First-principles data

transition-state theory on optB88-vdW//r2SCAN+rVV10 predicts that the reaction O-H* + Hf(NMe2)4 → O-Hf(NMe2)3* + HNMe2 (Hf(NMe2)4 = tetrakis(dimethylamido)hafnium) at a full inhibitor layer of aniline (bound by aniline + OH* → C6H6N* + H2O; 4.6 per nm²), less one molecule per cell, on hydroxylated monoclinic HfO2(-111) surface with 2.3 terminal and 2.3 bridging OH groups per nm² (1.31 nm² cell, gas at 10 Pa) (remark: not checked against measurements; a higher saddle may lie on the way; from a constrained structure, not a true saddle; with estimated vibrations) has a log10 of the net rate per site in s⁻¹, ignoring competing reactions (150 °C) of -41.0, a log10 of the net rate per site in s⁻¹, ignoring competing reactions (250 °C) of -34.9 and a log10 of the net rate per site in s⁻¹, ignoring competing reactions (350 °C) of -30.7. transition-state theory on r2SCAN+rVV10 predicts that the reaction [C4H9S]* + Ru(PhEt)(Et-chd) → [C4H9S]Ru(PhEt)* + Et-chd (Ru(PhEt)(Et-chd) = (1-ethyl-1,4-cyclohexadiene)(ethylbenzene)ruthenium) at a full inhibitor layer of butanethiol (bound by BuSH → C4H9S* + ½ H2; 6.1 per nm²), less one molecule per cell, on bare Cu(111) (1.48 nm² cell, gas at 10 Pa) (remark: not checked against measurements; from a constrained structure, not a true saddle; its electronic state is in doubt; the final products' energy is unknown; with estimated vibrations) has a log10 of the net rate per site in s⁻¹, ignoring competing reactions (150 °C) of -38.0, a log10 of the net rate per site in s⁻¹, ignoring competing reactions (250 °C) of -30.7 and a log10 of the net rate per site in s⁻¹, ignoring competing reactions (350 °C) of -25.6. transition-state theory on optB88-vdW//r2SCAN+rVV10 predicts that the reaction MoCl5 → MoCl4* + Cl* at a full inhibitor layer of butylsilane (bound by SiH3(nBu) → SiC4H11* + ½ H2; 4.7 per nm²) on clean (110) facet of W (1.48 nm² cell, gas at 10 Pa) (remark: not checked against measurements; from a constrained structure, not a true saddle; other bonds change too; the adsorbed precursor is ionized, so this holds only at about one per cell; the inhibitors move aside, over an unknown barrier; the top is only an upper limit; the top may be a constrained point on the way into the layer; with estimated vibrations) has a log10 of the net rate per site in s⁻¹, ignoring competing reactions (250 °C) of 0.8, a log10 of the net rate per site in s⁻¹, ignoring competing reactions (400 °C) of 0.4 and a log10 of the net rate per site in s⁻¹, ignoring competing reactions (550 °C) of -1.3. transition-state theory on rev-vdW-DF2//r2SCAN+rVV10 predicts that the reaction Ru(EtCp)(NC4H4) → C11H12NRu* + H* (by C-H scission, on the surface's metal atoms; Ru(EtCp)(NC4H4) = (ethylcyclopentadienyl)(pyrrolyl)ruthenium) at a full inhibitor layer of aniline (bound by aniline → C6H6N* + ½ H2; 4.5 per nm²), less one molecule per cell, on bare TiN(100) (1.78 nm² cell, gas at 10 Pa) (remark: not checked against measurements; assumes that the H is carried off; other bonds change too; with estimated vibrations) has a log10 of the net rate per site in s⁻¹, ignoring competing reactions (150 °C) of -7.4, a log10 of the net rate per site in s⁻¹, ignoring competing reactions (250 °C) of -6.2 and a log10 of the net rate per site in s⁻¹, ignoring competing reactions (350 °C) of -5.3. transition-state theory on optB88-vdW//r2SCAN+rVV10 gives the reaction Mo(PhEt)2 → Mo(PhEt)* + PhEt (Mo(PhEt)2 = bis(ethylbenzene)molybdenum) on α-cristobalite SiO2(101) with 4.9 Cl per nm² (1.63 nm² cell, gas at 10 Pa) (remark: r2SCAN+rVV10 missed its lab check on sticking probabilities; a higher saddle may lie on the way; a lower path may exist; an upper limit) a log10 of the net rate per site in s⁻¹, ignoring competing reactions (150 °C) of -20.3, a log10 of the net rate per site in s⁻¹, ignoring competing reactions (250 °C) of -16.5, a log10 of the net rate per site in s⁻¹, ignoring competing reactions (350 °C) of -14.0 and a log10 of the net rate per site in s⁻¹, ignoring competing reactions (450 °C) of -12.1. transition-state theory on optB88-vdW//r2SCAN+rVV10 gives the reaction O-H* + MoF6 → O-MoF5* + HF at a full inhibitor layer of acetic acid (bound by AcOH + OH* → C2H3O2* + H2O; 5.4 per nm²) on amorphous Al2O3 with 7.2 OH per nm² (1.11 nm² cell, gas at 10 Pa) (remark: not checked against measurements; from a constrained structure, not a true saddle; its electronic state is in doubt; one patch of a glass that a learned potential made; the constraint may raise the top; the inhibitors move aside, over an unknown barrier; the reference layer relaxed to a lower form; the slab has a lower form; the true top may be higher; with estimated vibrations) a log10 of the net rate per site in s⁻¹, ignoring competing reactions (250 °C) of -23.4, a log10 of the net rate per site in s⁻¹, ignoring competing reactions (400 °C) of -18.4 and a log10 of the net rate per site in s⁻¹, ignoring competing reactions (550 °C) of -15.1. transition-state theory on rev-vdW-DF2//r2SCAN+rVV10 predicts that the reaction Hf(NMe2)4 → C8H23HfN4* + H* (by C-H scission; Hf(NMe2)4 = tetrakis(dimethylamido)hafnium) at a full inhibitor layer of ethanol (bound by EtOH → C2H5O* + H*; 5.1 per nm²), less one molecule per cell, on pristine C54-TiSi2(001) (1.57 nm² cell, gas at 10 Pa) (remark: not checked against measurements; a lower path may exist; a product has no bond to the surface, and might desorb; assumes that the H is carried off; the inhibitors move aside, over an unknown barrier; the slab has a lower form; with estimated vibrations) has a log10 of the net rate per site in s⁻¹, ignoring competing reactions (150 °C) of -20.2, a log10 of the net rate per site in s⁻¹, ignoring competing reactions (250 °C) of -17.7 and a log10 of the net rate per site in s⁻¹, ignoring competing reactions (350 °C) of -16.0. transition-state theory on optB88-vdW//r2SCAN+rVV10 predicts that the reaction Ru(acac)3 → Ru(acac)2* + acac* (Ru(acac)3 = tris(acetylacetonato)ruthenium) on clean (111) facet of Pt (1.67 nm² cell, gas at 10 Pa) (remark: r2SCAN+rVV10 missed its lab check on sticking probabilities; a higher saddle may lie on the way; a structure isn't fully relaxed; its electronic state is in doubt; the adsorbed molecule has a nearly broken bond; the product can fall back, so it assumes a further step that takes 1 s; the saddle may be that of another motion) has a log10 of the net rate per site in s⁻¹, ignoring competing reactions (150 °C) of -2.0, a log10 of the net rate per site in s⁻¹, ignoring competing reactions (250 °C) of -1.6, a log10 of the net rate per site in s⁻¹, ignoring competing reactions (350 °C) of -1.4 and a log10 of the net rate per site in s⁻¹, ignoring competing reactions (450 °C) of -2.2. transition-state theory on HSE06-D3(BJ)//r2SCAN+rVV10 predicts that the reaction Mo(NMe2)3* + H2 → MoH(NMe2)2* + HNMe2 (with further changes of bonds) on hydroxylated monoclinic ZrO2(-111), with 4.5 bridging OH per nm², carrying the product of O-H* + Mo(NMe2)4 → O-Mo(NMe2)3* + HNMe2 (1.33 nm² cell, gas at 10 Pa) (remark: not checked against measurements; a barrierless path may exist; a bond of the adsorbed molecule is much longer than in the gas; a structure isn't fully relaxed; includes a rearrangement of the surface; other bonds change too; the precursor's own reaction is doubtful) has a log10 of the net rate per site in s⁻¹, ignoring competing reactions (150 °C) of -6.2, a log10 of the net rate per site in s⁻¹, ignoring competing reactions (250 °C) of -4.6, a log10 of the net rate per site in s⁻¹, ignoring competing reactions (350 °C) of -3.5 and a log10 of the net rate per site in s⁻¹, ignoring competing reactions (450 °C) of -2.7. transition-state theory on rev-vdW-DF2//r2SCAN+rVV10 predicts that the reaction [C4H11O3Si]H* + HfCp(NMe2)3 → [C4H11O3Si]Hf(C5H5)(NMe2)2* + HNMe2 (HfCp(NMe2)3 = (cyclopentadienyl)tris(dimethylamido)hafnium) at a full inhibitor layer of butyltrihydroxysilane (bound by Si(nBu)(OH)3 → SiC4H11O3* + ½ H2; 5.1 per nm²) on bare Ru(0001) (1.57 nm² cell, gas at 10 Pa) (remark: not checked against measurements; from a constrained structure, not a true saddle; the final products' energy is unknown; with estimated vibrations) has a log10 of the net rate per site in s⁻¹, ignoring competing reactions (150 °C) of -49.5, a log10 of the net rate per site in s⁻¹, ignoring competing reactions (250 °C) of -41.4 and a log10 of the net rate per site in s⁻¹, ignoring competing reactions (350 °C) of -35.8. transition-state theory on r2SCAN+rVV10 predicts that the reaction C4H7O* + H2 → C4H8O + H* at a full inhibitor layer of butanoic acid (bound by nPrCOOH → C4H7O* + O* + ½ H2; 3.9 per nm²) on clean (110) facet of Mo (1.54 nm² cell, gas at 10 Pa) (remark: this method missed its lab check on layers' densities and losses; the loss may only thin the layer; the top comes before the co-reactant splits; with estimated vibrations) has a log10 of the net rate per site in s⁻¹, ignoring competing reactions (150 °C) of -9.1, a log10 of the net rate per site in s⁻¹, ignoring competing reactions (250 °C) of -5.8, a log10 of the net rate per site in s⁻¹, ignoring competing reactions (350 °C) of -3.6 and a log10 of the net rate per site in s⁻¹, ignoring competing reactions (450 °C) of -2.0. transition-state theory on rev-vdW-DF2//r2SCAN+rVV10 predicts that the reaction Ru(tmm)(CO)3 → Ru(tmm)(CO)2* + CO (Ru(tmm)(CO)3 = tricarbonyl(trimethylenemethane)ruthenium) at a full inhibitor layer of (dimethylamino)trimethylsilane (bound by SiMe3(NMe2) + H* → SiC3H9* + C2H7N; 2.7 per nm²), less one molecule per cell, on amorphous MoO3 surface bearing 4.1 OH groups per square nanometer, a model of the native oxide on Mo metal (1.46 nm² cell, gas at 10 Pa) (remark: not checked against measurements; a structure isn't fully relaxed; from a constrained structure, not a true saddle; one patch of a glass that a learned potential made; with estimated vibrations) has a log10 of the net rate per site in s⁻¹, ignoring competing reactions (250 °C) of -11.3 and a log10 of the net rate per site in s⁻¹, ignoring competing reactions (350 °C) of -9.4. transition-state theory on r2SCAN+rVV10 predicts that the reaction MoO2Br2 → MoO2Br* + Br* on bare cubic TaN(100), distorted (1.54 nm² cell, gas at 10 Pa) (remark: this method missed its lab check on sticking probabilities; a structure isn't fully relaxed; other bonds change too; the ideal slab's distortion is peculiar to this cell; the product can fall back, so it assumes a further step that takes 1 s) has a log10 of the net rate per site in s⁻¹, ignoring competing reactions (150 °C) of -4.1, a log10 of the net rate per site in s⁻¹, ignoring competing reactions (250 °C) of -3.2, a log10 of the net rate per site in s⁻¹, ignoring competing reactions (350 °C) of -2.6 and a log10 of the net rate per site in s⁻¹, ignoring competing reactions (450 °C) of -2.1. transition-state theory on ωB97M-V//r2SCAN+rVV10 gives the reaction Ge-H* + SiHCl3 → Ge-SiHCl2* + HCl on dimerized Ge(100)-(2×1) surface saturated with one H atom per dimer atom (1.28 nm² cell, gas at 10 Pa) (remark: r2SCAN+rVV10 missed its lab check on sticking probabilities; with estimated vibrations) a log10 of the net rate per site in s⁻¹, ignoring competing reactions (150 °C) of -18.5, a log10 of the net rate per site in s⁻¹, ignoring competing reactions (250 °C) of -14.9, a log10 of the net rate per site in s⁻¹, ignoring competing reactions (350 °C) of -12.4 and a log10 of the net rate per site in s⁻¹, ignoring competing reactions (450 °C) of -10.6.